{"formula": "TaVO4", "sg": "I41md", "xc": "HSE06", "theoretical smallest valence-to-conduction band separation at the same k-point [eV]": 2.81}
{"formula": "Co2Pd3", "sg": "R-3m", "xc": "r2SCAN", "cell volume per atom [Å³ per atom]": 13}